Computed values

Compound	Symmetry	System	Method	Theoretical widest band gap in the vicinity of the Fermi level [eV]	Theoretical E_gap (HOMO-LUMO) [eV]	expt.
monoclinic HfZrSSe3	P2/m	neutral Zr vacancy (next to 2 S and 4 Se), 24-atom host supercell	DSH	1.251	1.251	-
monoclinic WO3	P2_1/c	-	DD-PBE0	3.183	3.183	band gap 2.8 eV (n-type)
triclinic RbSbS2	P-1	-	optB88-vdW	1.630	1.630	-
tetragonal Fr4TlF5	I4	-	HSE06 hybrid DFT	5.709	5.709	-